{"formula": "WTaN2", "sg": "P-6m2", "xc": "PBE", "density [g/cm³]": 15.31, "mean distance to the nearest neighbour [Å]": 2.214, "lattice constant a [Å]": 2.913, "lattice constant c [Å]": 5.797, "mean distance from the W site to its 6 nearest neighbours [Å]": 2.209}
{"formula": "Al2AsP", "sg": "P21/m", "xc": "PBE", "density [g/cm³]": 2.900, "mean distance to the nearest neighbour [Å]": 2.400, "lattice constant a [Å]": 8.125, "lattice constant b [Å]": 3.973, "lattice constant c [Å]": 11.35, "β of the conventional cell [°]": 91.78}